* low-density a-InGaZnO₄ (5.24 g/cm³) with interstitial H, averaged over O sites with 2 Ga + 2 Zn neighbours: r²SCAN (remark: a learned potential made the glass; not checked against measurements) energy offset from the mean O site, q = +1 0.15 eV